With MACE-MPA-0 (machine-learned potential), we obtain for K2NaMnF6 (I4/mmm) ((001)-plane biaxial strain: +2.4%, cell clamped out of plane) an energy relative to the unstrained cell of 4.919 meV/atom and a mean in-plane stress, positive in tension of 1.952 GPa. Calculations on Cu4Al3 (C2/m) (-2% (001) biaxial strain) with PET-OMat-S (machine-learned potential) yield an energy relative to the unstrained cell of 3.937 meV/atom and a mean in-plane stress, positive in tension of -2.348 GPa. With SevenNet-0 (machine-learned potential), we obtain for LaZn5 (P6/mmm) (-1.6% (0001) biaxial strain) an energy relative to the unstrained cell of 2.846 meV/atom and a mean in-plane stress, positive in tension of -1.569 GPa. Calculations on θ-Al2Cu (I4/mcm) (+3% biaxial strain in the (001) plane) with PET-OMat-S (machine-learned potential) yield an energy relative to the unstrained cell of 12.99 meV/atom and a mean in-plane stress, positive in tension of 4.593 GPa. With GFN1-xTB (tight binding), we obtain for ZrMoS4 (P-6m2) (-0.75% [11-20] uniaxial strain) an energy relative to the unstrained cell of 0.359 meV/atom and a uniaxial stress, positive in tension of -0.798 GPa. With MACE-MPA-0 (machine-learned potential), we obtain for InAl3C3 (P-6m2) (+0.75% [1-100] uniaxial strain) an energy relative to the unstrained cell of 0.426 meV/atom and a uniaxial stress, positive in tension of 1.337 GPa. With SevenNet-0 (machine-learned potential), we obtain for Ga7P5As2 (R3m) ((10-10)-plane biaxial strain: +3%, cell clamped out of plane) an energy relative to the unstrained cell of 18.45 meV/atom and a mean in-plane stress, positive in tension of 4.264 GPa. With PET-OMAD-S (machine-learned potential), we obtain for Ag2InGaTe4 (Ama2) (-2% biaxial strain in the (001) plane) an energy relative to the unstrained cell of 3.104 meV/atom and a mean in-plane stress, positive in tension of -0.774 GPa. With LDA, we obtain for Ge9Si (R3m) ((0001)-plane biaxial strain: -3.6%, cell clamped out of plane) an energy relative to the unstrained cell of 38.13 meV/atom and a mean in-plane stress, positive in tension of -8.549 GPa. Calculations on Cd3MnAs2I2 (P3m1) (+2% [1-100] uniaxial strain) with MACE-MPA-0 (machine-learned potential) yield an energy relative to the unstrained cell of 0.784 meV/atom and a uniaxial stress, positive in tension of 0.584 GPa. With MACE-MPA-0 (machine-learned potential), we obtain for Au5Ga (R32) ((11-20)-plane biaxial strain: +2%, cell clamped out of plane) an energy relative to the unstrained cell of 9.569 meV/atom and a mean in-plane stress, positive in tension of 3.965 GPa. Calculations on MnCu3 (Cmmm) (-1.5% uniaxial strain along [010]) with SevenNet-0 (machine-learned potential) (remark: not the ground state) yield an energy relative to the unstrained cell of 0.144 meV/atom and a uniaxial stress, positive in tension of -0.224 GPa.